Simulation summary

* GeLaNa (space group Pnma): HSE06 volumetric mass density 4.75 g/cm3, formation energy ΔE_cp relative to the most competing phases 97 meV atom⁻¹